RbNaS (space group P4/nmm) (+0.5% uniaxial strain along [001]) was studied in DFT-LDA, where its E_strain equals 0.052 meV/atom and its applied uniaxial stress (σ > 0 for tension) equals 0.129 GPa.

Within r2SCAN meta-GGA, BaGeO3 (space group R-3) (+1% biaxial strain in the (11-20) plane, other dimensions held) is found to have an E_strain of 2.035 meV/atom and a mean in-plane stress σ∥ (positive = tensile) of 2.249 GPa.

Cd2CaCs2Se4 (space group C2/m) ((010) plane strained biaxially by -1%) was studied in DFT (PBEsol), where its E_strain equals 0.923 meV/atom and its mean in-plane stress σ∥ (positive = tensile) equals -0.481 GPa.

Within r2SCAN meta-GGA, zinc-blende cadmium selenide ((110) plane strained biaxially by +1.2%) is found to have an E_strain of 1.742 meV/atom and a mean in-plane stress σ∥ (positive = tensile) of 0.934 GPa.

ordered Cd0.25Mg0.75S0.5Te0.5 (space group Pm) ((001) plane strained biaxially by +0.75%) was studied in DFT (PBEsol), where its E_strain equals 0.747 meV/atom and its mean in-plane stress σ∥ (positive = tensile) equals 0.566 GPa.

ordered CdS0.75Se0.25 (space group I4/mmm) (uniaxial strain ε = +2% along [100]) was studied in r2SCAN-L, where its E_strain equals 2.127 meV/atom and its applied uniaxial stress (σ > 0 for tension) equals 1.833 GPa.

Sc6As2PSe3 (space group C2/m) (+2.4% [100] uniaxial strain, lateral dimensions fixed) was studied in PET-OMat-S (machine-learned potential), where its E_strain equals 5.914 meV/atom and its applied uniaxial stress (σ > 0 for tension) equals 3.761 GPa.

CrB-type YGe (space group Cmcm) (uniaxial strain ε = -2.4% along [100]) was studied in r2SCAN meta-GGA (remark: doubtful), where its E_strain equals 5.027 meV/atom.

Within GFN1-xTB (tight binding), 2H-WS2 (space group P63/mmc) (+3% uniaxial strain along [11-20]) (remark: doubtful: it relaxed to a cell whose proportions differ from the given one's by over 8%) is found to have an E_strain of 8.532 meV/atom and an applied uniaxial stress (σ > 0 for tension) of 5.141 GPa.

Within MACE-MPA-0 (machine-learned potential), TiP-type zirconium monoarsenide (applied [11-20]–[0001] shear of +1.8%) is found to have an E_strain of 2.405 meV/atom and a stress in shear of 2.086 GPa.

VTa5 (space group P4/mmm) (uniaxial strain ε = +1.5% along [110]) was studied in PET-OMat-S (machine-learned potential), where its E_strain equals 1.109 meV/atom and its applied uniaxial stress (σ > 0 for tension) equals 1.394 GPa.

Within r2SCAN meta-GGA, AlInBP3 (space group Cm) (uniaxial strain ε = +2.4% along [010]) is found to have an E_strain of 4.507 meV/atom and an applied uniaxial stress (σ > 0 for tension) of 3.218 GPa.